Calculated properties

We ran r2SCAN on cubic Sc3Ag3Sb4 in I-43d, no. 220 and found that its volume is 23 Å³/atom.
We ran r2SCAN on rhombohedral Sc2Co3Pt in R-3m, no. 166 and found that its colour CIELAB (L*) is 82, its colour CIELAB (a*) is 2, its colour CIELAB (b*) is 5 and its colour CIELAB (C*) is 5.
We ran r2SCAN+U on orthorhombic Cr2ZrTaO8 in Cmmm, no. 65 and found that its volume is 11 Å³/atom.
When orthorhombic V2P in Pnma, no. 62 is calculated with r2SCAN, the shear modulus is 114 GPa, the Young's modulus is 291 GPa, the Poisson ratio is 0.28, the density is 5.86 g/cm³, the hydrostatic bulk modulus is 219 GPa and the universal anisotropy index is 0.26.
We ran r2SCAN on tetragonal Pd7Zn in I4/mmm, no. 139 and found that its interband ε2 (3 eV) is 10 and its interband ε2 (5 eV) is 5.1.
When tetragonal LaRh2In2 in P4/nmm, no. 129 is calculated with r2SCAN, the volume is 22 Å³/atom.
We ran r2SCAN on Y2RuAg in P4/mmm and found that its mean Bader basin volume (Y) is 15.6 Å³, its mean Bader basin volume (Ru) is 28.7 Å³ and its mean Bader basin volume (Ag) is 25.9 Å³.
We ran r2SCAN on tetragonal Nb2RhPt in P4/mmm, no. 123 and found that its states at Fermi level with spin-orbit coupling is 0.71 per eV per atom and its cohesive energy with spin-orbit coupling is 6.39 eV/atom.
We ran r2SCAN+rVV10 on triclinic C8H10Br3Cu2NO2 in P-1, no. 2 and found that its mean Bader charge (N) is -1.34 e, its mean Bader charge (H) is 0.11 e, its mean Bader charge (Cu) is 0.48 e, its mean Bader charge (C) is 0.42 e, its mean Bader charge (O) is -1.19 e and its mean Bader charge (Br) is -0.57 e.
We ran r2SCAN+rVV10 on Fr2PdS2 in Immm and found that its electrons per atom (filled shells, Pd 4d) is 8.9, its band centre from the valence band top (filled shells, Pd 4d) is -2.49 eV, its electrons per atom (filled shells, S 3p) is 4.9 and its band centre from the valence band top (filled shells, S 3p) is -2.42 eV.
We ran r2SCAN on ZrNb2Ga in Cmcm and found that its resistivity times mean free path along worst axis is 23.1 ×10⁻¹⁶ Ω m².
We ran r2SCAN on orthorhombic TaRhIrPt in Pmmm, no. 47 and found that its colour CIELAB (L*) is 82, its colour CIELAB (a*) is -3, its colour CIELAB (b*) is 0.00 and its colour CIELAB (C*) is 3.
We ran r2SCAN shifted to the HSE06 gap on monoclinic K2PtIn2O6 in C2/m, no. 12 and found that its refractive index at long wavelengths is 1.96, its electronic permittivity is 3.85, its refractive index at 589 nm is 2.02, its birefringence at long wavelengths is 0.173, its birefringence at 589 nm is 0.198 and its Abbe number is 25.
When tetragonal SmIr2Ge2 in P4/nmm, no. 129 is calculated with r2SCAN, the colour CIELAB (L*) is 76, the colour CIELAB (a*) is -2, the colour CIELAB (b*) is 7 and the colour CIELAB (C*) is 7.
When tetragonal La2AsO2 in I4/mmm, no. 139 is calculated with r2SCAN, the states at the Fermi level is 0.21 per eV per atom.
We ran r2SCAN on orthorhombic ScCuAl2 in Cmcm, no. 63 and found that its elastic constant (C11) is 195 GPa, its elastic constant (C12) is 42.2 GPa, its elastic constant (C13) is 94.8 GPa, its elastic constant (C22) is 211 GPa, its elastic constant (C23) is 54.3 GPa and its elastic constant (C33) is 158 GPa.
When monoclinic Sr3In2Al2 in C2/m, no. 12 is calculated with r2SCAN, the reflectance (450 nm) is 49 %, the reflectance (550 nm) is 51 %, the reflectance (633 nm) is 53 % and the reflectance (650 nm) is 54 %.
We ran r2SCAN on orthorhombic Pt6Zn5Al in Immm, no. 71 and found that its elastic constant (C11) is 289 GPa, its elastic constant (C12) is 159 GPa, its elastic constant (C13) is 163 GPa, its elastic constant (C22) is 259 GPa, its elastic constant (C23) is 161 GPa and its elastic constant (C33) is 288 GPa.
We ran r2SCAN+U on monoclinic RbFeBP2O8(OH) in P21/c, no. 14 and found that its electrons per atom (filled shells, Rb 4p) is 6.0, its band centre from the valence band top (filled shells, Rb 4p) is -8.26 eV, its electrons per atom (filled shells, Fe 3d) is 5.6, its band centre from the valence band top (filled shells, Fe 3d) is -5.54 eV, its electrons per atom (filled shells, H 1s) is 0.3 and its band centre from the valence band top (filled shells, H 1s) is -6.82 eV.
When monoclinic LaMoN3 in Pm, no. 6 is calculated with r2SCAN, the nearest neighbours (Mo–N) is 1.77 Å and the nearest neighbours (La–N) is 2.44 Å.
When Hf2NiAg3 in P4mm is calculated with r2SCAN, the electrons per atom (filled shells, Hf 5d) is 3.2, the band centre from the Fermi level (filled shells, Hf 5d) is -2.55 eV, the electrons per atom (filled shells, Ni 3d) is 8.9, the band centre from the Fermi level (filled shells, Ni 3d) is -1.93 eV, the electrons per atom (filled shells, Ag 4d) is 9.7 and the band centre from the Fermi level (filled shells, Ag 4d) is -5.70 eV.
We ran r2SCAN+rVV10 shifted to the HSE06 gap on cubic Hg3BeTe4 in P-43m, no. 215 and found that its refractive index at long wavelengths is 3.23, its electronic permittivity is 10.4, its refractive index at 589 nm is 4.01, its onset of direct absorption at 1 per μm is 0.96 eV, its calculated onset above band gap is 0.03 eV and its onset of direct absorption at 10 per μm is 2.06 eV.
When PtRhO4 in P2/m is calculated with r2SCAN, the field gradient Vzz (Rh) is -5.22 ×10²¹ V/m² and the field gradient's asymmetry (Rh) is 0.27.
When RbCd2F6 in P-31m is calculated with r2SCAN, the spin polarisation of current is -100 %.